We ran transition-state theory on rev-vdW-DF2//r2SCAN+rVV10 on the reaction [C2H5O]* + Hf(NMe2)4 → NMe2* + [C2H5O]Hf(NMe2)3 (Hf(NMe2)4 = tetrakis(dimethylamido)hafnium) at a full inhibitor layer of ethanol (bound by EtOH + OH* → C2H5O* + H2O; 5.7 per nm²) on model of the native oxide film on cobalt, wurtzite CoO(0001) with bridging OH at a surface density of 5.7 nm⁻² (1.40 nm² supercell, gas pressure 10 Pa) (remark: not checked against measurements; an unconfirmed saddle; other bonds change too; this method nearly closes the oxide's gap; with estimated vibrations) and found that its log10 of the site-normalized net reaction rate in s⁻¹ at 150 °C, with competing channels neglected is -26.0, its log10 of the site-normalized net reaction rate in s⁻¹ at 250 °C, with competing channels neglected is -22.0 and its log10 of the site-normalized net reaction rate in s⁻¹ at 350 °C, with competing channels neglected is -19.3. When the reaction O-H* + Ru(EtCp)2 → O-Ru(EtCp)* + EtCpH (Ru(EtCp)2 = bis(ethylcyclopentadienyl)ruthenium) at a full inhibitor layer of benzoic acid (bound by PhCOOH + OH* → C7H5O2* + H2O; 3.4 per nm²) on amorphous SiO₂ with 4.1 OH/nm² (1.45 nm² supercell, gas pressure 10 Pa) is calculated with transition-state theory on HSE06-D3(BJ)//r2SCAN+rVV10 (remark: not checked against measurements; from a constrained structure, not a true saddle; one patch of a glass that a learned potential made; the final products' energy is unknown; the slab has a lower form; with estimated vibrations), the log10 of the site-normalized net reaction rate in s⁻¹ at 150 °C, with competing channels neglected is -83.0, the log10 of the site-normalized net reaction rate in s⁻¹ at 250 °C, with competing channels neglected is -67.7 and the log10 of the site-normalized net reaction rate in s⁻¹ at 350 °C, with competing channels neglected is -57.4. We ran transition-state theory on ωB97M-V//r2SCAN+rVV10 on the reaction O-H* + Hf(NMe2)4 → O-Hf(NMe2)3* + HNMe2 (Hf(NMe2)4 = tetrakis(dimethylamido)hafnium) at a full inhibitor layer of FC6H4NH2 (bound by FC6H4NH2 + OH* → C6H5NF* + H2O; 3.3 per nm²), less one molecule per cell, on amorphous HfO₂ with 6.7 OH/nm² (1.19 nm² supercell, gas pressure 10 Pa) (remark: not checked against measurements; one patch of a glass that a learned potential made; with estimated vibrations) and found that its log10 of the site-normalized net reaction rate in s⁻¹ at 150 °C, with competing channels neglected is 0.4, its log10 of the site-normalized net reaction rate in s⁻¹ at 250 °C, with competing channels neglected is -0.8 and its log10 of the site-normalized net reaction rate in s⁻¹ at 350 °C, with competing channels neglected is -1.6. When the reaction [CH3O3S]* + Mo(CO)6 → [CH3O3S]Mo(CO)5* + CO at a full inhibitor layer of methanesulfonic acid (bound by MeSO3H → CH3SO3* + ½ H2; 5.6 per nm²) on bare TiN(100) surface (1.78 nm² supercell, gas pressure 10 Pa) is calculated with transition-state theory on rev-vdW-DF2//r2SCAN+rVV10 (remark: not checked against measurements; with estimated vibrations), the log10 of the site-normalized net reaction rate in s⁻¹ at 150 °C, with competing channels neglected is -16.9, the log10 of the site-normalized net reaction rate in s⁻¹ at 250 °C, with competing channels neglected is -14.0 and the log10 of the site-normalized net reaction rate in s⁻¹ at 350 °C, with competing channels neglected is -12.1. We ran transition-state theory on HSE06-D3(BJ)//r2SCAN+rVV10 on the reaction O-H* + HfCl4 → O-HfCl3* + HCl at a full inhibitor layer of (dimethylamino)trimethylsilane (bound by SiMe3(NMe2) + H* → SiC3H9* + C2H7N; 2.8 per nm²), less one molecule per cell, on hydroxylated wurtzite ZnO(0001) (5.6 bridging OH/nm²) (1.44 nm² supercell, gas pressure 10 Pa) (remark: not checked against measurements; from a constrained structure, not a true saddle; the polar slab has an unscreened field; the products lie above the transition state; with estimated vibrations) and found that its log10 of the site-normalized net reaction rate in s⁻¹ at 150 °C, with competing channels neglected is -0.8, its log10 of the site-normalized net reaction rate in s⁻¹ at 250 °C, with competing channels neglected is 2.3 and its log10 of the site-normalized net reaction rate in s⁻¹ at 350 °C, with competing channels neglected is 3.9. When the reaction O-H* + ZnEt2 → O-ZnEt* + C2H6 (ZnEt2 = diethylzinc) at a full inhibitor layer of aniline (bound by aniline + OH* → C6H6N* + H2O; 4.5 per nm²), less one molecule per cell, on amorphous Al₂O₃ with 7.2 OH/nm² (1.11 nm² supercell, gas pressure 10 Pa) is calculated with transition-state theory on r2SCAN+rVV10 (remark: not checked against measurements; crowded by its periodic images; one patch of a glass that a learned potential made; the slab has a lower form; with estimated vibrations), the log10 of the site-normalized net reaction rate in s⁻¹ at 150 °C, with competing channels neglected is -4.5, the log10 of the site-normalized net reaction rate in s⁻¹ at 250 °C, with competing channels neglected is -4.1 and the log10 of the site-normalized net reaction rate in s⁻¹ at 350 °C, with competing channels neglected is -3.7. We ran transition-state theory on optB88-vdW//r2SCAN+rVV10 on the reaction SiH2(NEt2)2 → SiH(NEt2)2* + H* (SiH2(NEt2)2 = bis(diethylamino)silane) at a full inhibitor layer of aniline (bound by aniline → C6H6N* + ½ H2; 2.7 per nm²) on W (110), bare (1.48 nm² supercell, gas pressure 10 Pa) (remark: not checked against measurements; assumes that the H is carried off; from a constrained structure, not a true saddle; the top may be a constrained point on the way into the layer; with estimated vibrations) and found that its log10 of the site-normalized net reaction rate in s⁻¹ at 150 °C, with competing channels neglected is 1.1, its log10 of the site-normalized net reaction rate in s⁻¹ at 250 °C, with competing channels neglected is 0.3 and its log10 of the site-normalized net reaction rate in s⁻¹ at 350 °C, with competing channels neglected is -0.1. When the reaction Ru(tmm)(CO)3 → Ru(tmm)(CO)2* + CO (Ru(tmm)(CO)3 = tricarbonyl(trimethylenemethane)ruthenium) at a full inhibitor layer of pyridine (bound by pyridine → pyridine*; 1.9 per nm²), less one molecule per cell, on disordered RuO2 layer on Ru(0001), with 3.8 OH per nm² (a model of ruthenium's native oxide) (1.57 nm² cell, gas at 10 Pa) is calculated with transition-state theory on rev-vdW-DF2//r2SCAN+rVV10 (remark: not checked against measurements; from a constrained structure, not a true saddle; its electronic state is in doubt; one patch of a glass that a learned potential made; the products lie above the transition state; with estimated vibrations), the log10 of the site-normalized net reaction rate in s⁻¹ at 150 °C, with competing channels neglected is -5.1, the log10 of the site-normalized net reaction rate in s⁻¹ at 250 °C, with competing channels neglected is -4.0 and the log10 of the site-normalized net reaction rate in s⁻¹ at 350 °C, with competing channels neglected is -3.4.